Calculations on a Ta–H defect pair (Ta_Hf–H_i) in m-HfO2 (net spin 1 μB at charge -1 and 2 μB at charge -2, in a metastable form at charge -1) with DD-r²SCAN (remark: the pair isn't bound at some charges; such barriers missed their lab check, and real ones can be far lower) yield an Eb,n (classical, CC diagram, q = -1 before capture) of 0.00 eV and a nonradiative electron capture barrier in the Marcus approximation, charge state -1 before capture of 0.00 eV.
Calculations on the reaction Pt(CH3)2(cod)(g) + 10 NH3(g) → Pt(s) + 10 HCN(g) + 19 H2(g) (cod: 1,5-cyclooctadiene) with optB88-vdW//rev-vdW-DF2 (remark: this method missed its lab check, putting depositions too far uphill) yield a reaction energy (electronic) of 21.10 eV, a reaction free energy at 200 °C with each gas at 1 bar of 5.31 eV, a reaction free energy at 300 °C with each gas at 1 bar of 2.91 eV and a reaction free energy at 400 °C with each gas at 1 bar of 0.46 eV.
With HSE06 on r²SCAN geometries, we obtain for an O atom (bonded to 2 Ga and 1 Zn at 1.82 to 1.99 Å) (the lower in coupling of 2 such) in amorphous Ga-Zn-O with Ga:Zn = 2:1 (defect-free, quenched sample 6) (remark: such values missed their lab check; a learned potential made the glass; the sign means little, as η is near 1) a nuclear quadrupole coupling constant C_Q of ¹⁷O of 5.48 MHz.
Calculations on Pb substituting for Al (PbAl) in MgAl2O4 spinel [Fd-3m] (with the pure elements as reservoirs) with DFT-HSE06 (remark: not checked against measurements) yield a defect formation energy E^f for a mid-gap Fermi level of 8.49 eV, a lowest-formation-energy charge state at midgap of 1 e, an E_form at the VBM (q = +1) of 4.90 eV, an E_form at the VBM (q = -1) of 12.96 eV and an E_form at the VBM (q = -2) of 20.08 eV.
Calculations on the recoil ejection of H from the surface of silicon (111) terminated by hydrogen on each top silicon atom, then given 5.2 more hydrogen atoms per nm² (kick along the outward normal to the H atom, which has 1 H-Si bond to the surface and is outermost, 1.15 nm² cell at 0 K) with r²SCAN molecular dynamics (remark: not checked against measurements) yield an estimated outward kinetic energy of the ejected H atom after a recoil of 4.29 eV of 0.00 eV, an estimated outward kinetic energy of the ejected H atom after a recoil of 4.526 eV of 0.16 eV and an estimated outward kinetic energy of the ejected H atom after a recoil of 5.651 eV of 1.44 eV.
With HSE06 on r²SCAN geometries, we obtain for a Ga atom (bonded to 4 O; 2.39 Å from the defect) at interstitial H (charge +1; as a hydroxyl; nearest metals Ga at 2.4 Å, In at 2.5 Å, In at 2.5 Å, Zn at 2.7 Å and Ga at 2.9 Å) in a-In–Ga–Zn–O with cation ratio In:Ga:Zn = 1:3:2 (remark: such values missed their lab check; a learned potential made the glass) a gallium-71 quadrupolar coupling C_Q of 19.9 MHz.
With ωB97X-D3(BJ), we obtain for the gas-phase protolysis HfCl2I2 + HI → HfClI3 + HCl a ΔS‡ (298 K, 1 bar, singlet path, vs. separated reactants) of -143.6 J/(mol K) and a zero-point energy correction to the activation enthalpy from separated reactants (singlet pathway) of -3.0 kJ mol⁻¹.
Calculations on cyclo[C(CH2CH3)CH(O)CHCHCH]* → EtCp* + O* on Rh(100) with harmonic transition-state theory on rev-vdW-DF2 (remark: this method missed its lab check on barriers) yield a log10 k_fwd (s⁻¹) at 200 °C of 6.8, a log10 k_fwd (s⁻¹) at 300 °C of 8.0, a log10 k_fwd (s⁻¹) at 400 °C of 8.8 and a log₁₀(k_−1/s⁻¹), reverse step, per site with θ = 1 for each reacting adsorbate, T = 300 °C of -0.7.
Calculations on a N–Sr defect pair (NO–SrZr) in monoclinic ZrO2 (charge +2, spin 1/2, on the O site with 3 Zr at a mean 2.09 Å, about C1 symmetry, nucleus: Zr with 7 O at 2.01 to 2.35 Å, 3.15 Å from the atom with the most spin) with DD-PBE0 on HSE06 geometries yield a CQ(⁹¹Zr) of -38.5 MHz and a N↑ − N↓ in the atom's Voronoi cell of 0.010 electrons.
Calculations on Al(iPr-amd)Cl adsorbed on Al-terminated NiAl(100) (iPr-amd: N,N'-diisopropylacetamidinate) with rev-vdW-DF2 yield a change in work function due to adsorption of one adsorbate per 1.49 nm² of -0.33 eV and a highest-frequency harmonic mode of the adsorbate of 3048 cm^-1.
With PBEsol on HSE06 geometries, we obtain for a Hf–Si defect pair (HfAl–SiAl) in theta-Al2O3 [C2/m] (charge -1, spin 1/2, on the Al site with 4 O at a mean 1.77 Å and the Al site with 6 O at a mean 1.93 Å, about Cs symmetry, nucleus: Al with 6 O at 1.82 to 2.03 Å, 4.59 Å from the atom with the most spin) an aluminum-27 nuclear quadrupole coupling eQV_zz/h of -5.54 MHz and a N↑ − N↓ in the atom's Voronoi cell of 0.011 electrons.
With optB88-vdW//rev-vdW-DF2, we obtain for HCO adsorbed on O-precovered Ru(0001) with 11.8 O atoms per nm² (1.02 nm² cell) (remark: the same calculation in rev-vdW-DF2 missed its lab check on clean surfaces; an adsorbed state may be short-lived) a change in adsorbate binding energy from the clean surface (positive = weakened, negative = strengthened) of 0.78 eV.
With DFT-PBEsol, we obtain for V [Im-3m] (in tension along [111], other stresses relaxed) (remark: the same calculation in r2SCAN missed its lab check; in r2SCAN an instability sets in before the peak) an ideal tensile strength (first maximum of the true stress) of 34.3 GPa.
With ωB97M-V//r²SCAN+rVV10, we obtain for the etch step (*Ge)3Ge(OCH3) + HCl(g) → (*Ge)2GeCl(OCH3) + *GeH (HCl breaking the Ge-Ge back bond) on Ge(111) capped by a monolayer of H, one on each topmost Ge (1.25 nm² cell) (remark: r2SCAN+rVV10 missed its lab check on barriers) an Ea from the adsorbed state of 2.17 eV, a TS energy relative to separated reactants of 1.77 eV and a reverse activation barrier, Ea,rev of 1.62 eV.
Calculations on a Ga atom (bonded to 5 O; 3.23 Å from the defect) at interstitial H (charge -1; as H on metal; nearest metals Ga at 1.6 Å, Ga at 1.7 Å, Ga at 2.8 Å, Ga at 3.0 Å and Ga at 3.1 Å) in amorphous Ga-Zn-O with Ga:Zn = 5:1 with DFT-r2SCAN (remark: not checked against measurements; a learned potential made the glass; usually not the lowest form at this charge; without the cell's charged background, about 0.2 eV higher per unit of positive charge; with the core hole its sign may differ) yield an initial-state chemical shift of the Ga 1s binding energy from its mean in the defect-free film of -0.05 eV and a Ga 1s binding energy shift in the initial-state approximation, relative to the same atom without the defect of -0.06 eV.
Calculations on an O atom (bonded to 1 Ga and 3 Zn; 3.27 Å from the defect) at interstitial H (charge -1; as a hydroxyl; nearest metals Zn at 2.4 Å, Ga at 2.6 Å, Zn at 2.6 Å, Ga at 2.6 Å and Zn at 3.0 Å) in amorphous Ga-Zn-O with Ga:Zn = 1:2 with DFT-r2SCAN (remark: not checked against measurements; a learned potential made the glass; metals trap two of the electrons, and in HSE06 such forms are almost never as stable as charge +1; without the cell's charged background, about 0.2 eV higher per unit of positive charge; with the core hole its sign may differ) yield an initial-state chemical shift of the O 1s binding energy from its mean in the defect-free film of -0.27 eV and an O 1s binding energy shift in the initial-state approximation, relative to the same atom without the defect of -0.09 eV.
Calculations on Mn substituting for Ge (MnGe) in ordered GeSe0.75S0.25 [P-1] (an ordered alloy, on the 2i site with 1 S + 2 Se neighbours at a mean 2.53 Å, in the growth that favours it most, with chemical potentials relative to the elements of -1.8 eV for Mn and 0 eV for Ge) with r²SCAN+rVV10 with HSE06 band edges (remark: the defect may not keep this charge in a larger cell; not checked against measurements) yield an E_form at the VBM (q = +1) of 0.98 eV and an E_form at the VBM (q = -1) of 2.40 eV.
With rev-vdW-DF2, we obtain for an ordered monolayer of the silanetriol C4H12O3Si (O-H* + R-Si(OH)3 → O-Si(OH)2R* + H2O, R = butyl) on α-quartz SiO2(10-10) with 7.6 vicinal silanols per nm² (3.82 molecules per nm², 1 per cell) (remark: this kind of calculation missed its lab check; such changes were mostly too negative; the silanes aren't cross-linked) a ΔΦ (vacuum level shift, no band bending) of -0.31 eV.
Calculations on the ligand transfer F* + Ga(NMe2)3 → NMe2* + GaF(NMe2)2, which hands NMe2 to a top Zn atom (originally bonded to 4 F and 1 O) on fluorine-passivated wurtzite ZnO(10-10) with 11.9 fluorine atoms per nm² (1.34 nm² cell) with HSE06-D3(BJ)//r²SCAN+rVV10 (remark: r2SCAN+rVV10 missed its lab check on barriers; a higher saddle may lie on the way; a more strongly bound state lies off this path; the path was followed in a higher electronic state; the surface is metastable, as it has a lower form) yield a max_(i<j) (Ej − Ei) along the reaction path, including desorption of 1.75 eV.
Calculations on an O atom (bonded to 1 In, 1 Ga and 2 Zn; to 1 Ga and 2 Zn without the defect; 3.68 Å from the defect) at an O vacancy (charge 0; the missing O was bonded to 1 In, 1 Ga and 2 Zn; nearest metals Ga at 1.7 Å, Zn at 2.0 Å, In at 2.4 Å, Zn at 2.5 Å and Ga at 3.2 Å) in a-In–Ga–Zn–O with cation ratio In:Ga:Zn = 3:2:1 with LAK on r²SCAN geometries (remark: such values missed their lab check; a learned potential made the glass) yield a nuclear quadrupole coupling constant C_Q of ¹⁷O of 3.38 MHz.
Calculations on the reaction of SiF3(OAl(OH)2(H2O)) with HF in water to yield SiF4 and Al(OH)3(H2O) (undissociated molecules at 1 mol/L in pure water, no explicit solvent) with DLPNO-CCSD(T)/CBS//B3LYP-D4 plus ωB97M-V/SMD solvation (remark: checked against only a few measurements; the continuum hydrates HF too weakly) yield a reaction free energy at 25 °C of 14.5 kJ mol⁻¹.
With binary-encounter-Bethe (BEB) theory on G0W0 levels//ωB97X-D3(BJ), we obtain for gaseous Si(NEtMe)(OMe)3 (name: (ethylmethylamino)trimethoxysilane) (remark: not checked against measurements) an electron kinetic energy at the ionisation cross-section peak (E_peak) of 78 eV.
With DFT-r2SCAN, we obtain for an O atom (bonded to 3 In and 1 Ga; to 3 In without the defect; 3.60 Å from the defect) at an O vacancy holding one H (charge -1; as H on metal; the missing O was bonded to 2 In and 1 Ga; nearest metals Ga at 1.6 Å, In at 1.9 Å, In at 2.4 Å, In at 3.1 Å and Ga at 3.1 Å) in amorphous In-Ga-O with In:Ga = 2:1 (remark: not checked against measurements; a learned potential made the glass; metals trap two of the electrons, and in HSE06 such forms are almost never as stable as charge +1; without the cell's charged background, about 0.2 eV higher per unit of positive charge; with the core hole its sign may differ) an initial-state chemical shift of the O 1s binding energy from its mean in the defect-free film of -0.06 eV and an O 1s binding energy shift in the initial-state approximation, relative to the same atom without the defect of 0.35 eV.
With rev-vdW-DF2, we obtain for Mo_6 cluster on the clean GaN(10-10) surface (lowest form found, unreacted with the surface) (remark: the same calculation in r2SCAN+rVV10 missed its lab check; the intact adatom is only metastable; a larger cell may hold a lower, longer shape; the flat form isn't level) a binding energy per atom relative to isolated adatoms (positive = bound) of 1.61 eV and an energy cost of splitting off one atom as an isolated adatom of 2.20 eV.
With binary-encounter-Bethe (BEB) theory on Hartree-Fock orbitals with an ωB97M-V threshold, we obtain for gaseous Y(OH)(OiPr)2 (name: hydroxodiisopropoxoyttrium) (remark: not checked against measurements) a 10 eV total electron ionisation (EI) cross-section of 0.163 Å², a 12 eV total electron ionisation (EI) cross-section of 0.780 Å², a 15 eV total electron ionisation (EI) cross-section of 2.76 Å², a 20 eV total electron ionisation (EI) cross-section of 7.97 Å², a 30 eV total electron ionisation (EI) cross-section of 15.9 Å² and a 50 eV total electron ionisation (EI) cross-section of 23.0 Å².
Calculations on one Cu adatom at the A step of Os(0001), the step with a square microfacet with transition-state theory on PBEsol with r²SCAN+rVV10's prefactor (remark: the same calculation in r2SCAN+rVV10 missed its lab check on barriers) yield a terrace hopping rate per path at 25 °C of 3.9e+09 s⁻¹, a terrace hopping rate per path at 100 °C of 1.4e+10 s⁻¹ and a terrace hopping rate per path at 250 °C of 6.1e+10 s⁻¹.
With PBEsol (partly with r²SCAN force constants) + T-matrix and Boltzmann transport, we obtain for an Al interstitial defect (Al_i) in c-BP (charge +2, 1 unpaired electron, no free-carrier scattering, 1e20 defects/cm³) (remark: the same calculation in r2SCAN missed its lab check on dopants that give free carriers; leaves out scattering by the defect's spin or reorientation; from a small supercell, whose images affect the defect strongly; sensitive to a small gap between the defect's levels) a phonon thermal conductivity at 300 K including only the defect's force-constant perturbation and not its mass of 277 W/(m·K).
Calculations on a C interstitial defect (C_i) in GaAs (charge 0, Cs but nearly C2v symmetry, local vibrational mode: the highest of 2, mainly a stretch of As-C) with DFT-r2SCAN (remark: the ground state's spin is unsure) yield a harmonic wavenumber of 779 cm^-1, a harmonic vibrational frequency (64-site supercell, single k-point) of 785 cm^-1 and an ω_harm (¹²C → ¹³C at the defect's C) of 752 cm^-1.
Calculations on O on N's site next to a vacancy of B in BN [F-43m] (charge 0, spin 1, about C3v symmetry, nucleus: N with 3 B at 1.51 to 1.52 Å, with the most spin, mean of 3 alike) with DFT-HSE06 yield a p contribution to the site's PAW-sphere spin magnetisation of 0.388 electrons.
Calculations on a N–N defect pair (NO–NO) in anatase (TiO2) (charge -1, spin 1/2, about C1 symmetry, nucleus: O with 3 Ti at 1.92 to 2.00 Å, 2.75 Å from the atom with the most spin) with PBEsol on HSE06 geometries (remark: this charge is never the stable one) yield an isotropic ¹⁷O HFCC of -6.96 MHz, a uniaxial hyperfine constant b of the oxygen-17 nucleus (A∥ = a + 2b) of -6.79 MHz, a ¹⁷O quadrupolar coupling constant CQ of -0.70 MHz and a N↑ − N↓ in the atom's Voronoi cell of 0.043 electrons.
Calculations on the aqueous conversion of [Cr(C2H6NO)(H2O)4]²⁺ (octahedral, quartet, ligand bound by 1 alcohol O and 1 amine N) to [Cr(C2H7NO)(OH)(H2O)4]²⁺ (octahedral, quartet, ligand bound by 1 alcohol O, protonated at amine N) (balanced by liquid water; ligand, in any protonation state: ethanolamine) with ωB97M-V/SMD//B3LYP-D4 with 12 explicit outer waters and a learned potential's vibrations (remark: not checked against measurements; unsure by about 10 kJ/mol) yield a ΔG⦵ at 25 °C of 17.0 kJ mol⁻¹.
With B3LYP-D4/C-PCM, we obtain for the aqueous cleavage of the Si-B bond of SiF3-BH3⁻ (a cluster model of boron-doped silicon) by F⁻ (3 further explicit waters, etchant at 1 mol/L, associative path) (remark: this method missed its lab check; continuum solvation is poor at so high a charge) a rise in G at 25 °C evaluated between the same two points as the ωB97M-V barrier of 146.5 kJ mol⁻¹.